Simulation summary

MoAs2 (molybdenum diarsenide) [C2/m], Si substituting for Mo, 1 in 12 by DFT-PBEsol → substitution energy 2.7 eV
AgIn3Sb2Te2 [P-4m2], Cd substituting for In (next to 2 Sb and 2 Te), 1 in 12 by DFT-PBEsol → substitution energy 0.3 eV
SnGe3S2Te2 [Pm], N substituting for S (5-fold site), 1 in 8 by r2SCAN+SOC (remark: doubtful: it includes the strain energy of another functional's geometry) → substitution energy 1.7 eV
Y2AgCu4Ga3 [C222], Sn substituting for Ga (4-fold site), 1 in 9 by DFT-PBEsol → substitution energy -0.1 eV
MgLaCuGa [F-43m], Cd substituting for Mg, 1 in 8 by DFT-r2SCAN → substitution energy 0.1 eV
SrMg2Zn2Ge2 [R-3m], In substituting for Ge, 1 in 8 by PET-OMat-S (machine-learned potential) → substitution energy 0.1 eV
GeBi4Se7 [P-3m1], Br substituting for Se (site 1 of 4), 1 in 21 by DFT (LDA) (remark: doubtful: it includes the strain energy of another functional's geometry) → substitution energy -0.3 eV
Bi3Sb3Se2Te7 [Cm], P substituting for Se (next to 1 Bi and 2 Sb), 1 in 6 by r2SCAN+rVV10 (remark: doubtful: it includes the strain energy of another functional's geometry) → substitution energy 1.3 eV
alpha-elemental magnesium, Sn substitutional, 1 in 36 by DFT (LDA) (remark: doubtful: it includes the strain energy of another functional's geometry) → substitution energy -0.3 eV
Pt2CuAl [Pmmm], Ag substituting for Cu, 1 in 8 by PET-MAD-S 1.6 (machine-learned potential) → substitution energy 0.7 eV
Cd3PCl3 [Pm], N substituting for P, 1 in 4 by r2SCAN+rVV10 → substitution energy 1.0 eV
La2Ni3P4 [P-4m2], Co substituting for Ni (site 3 of 3), 1 in 12 by DFT-HSE06 (remark: doubtful: it includes the strain energy of another functional's geometry) → substitution energy 1.2 eV
BiRhF6 [R-3], Ru substituting for Rh, 1 in 4 by r2SCAN+rVV10 → substitution energy 0.0 eV
Al2O3 (aluminium oxide) [Pbcn], Ir substituting for Al, 1 in 16 by DFT-r2SCAN → substitution energy 7.4 eV
MgC2 (magnesium dicarbide) [P42/mnm], Ag substituting for Mg, 1 in 16 by MACE-MPA-0 (machine-learned potential) → substitution energy 3.0 eV
Pb5SnS3Se3 [Pmm2], P substituting for S (site 1 of 3), 1 in 12 by SevenNet-l3i5 (machine-learned potential) → substitution energy 1.1 eV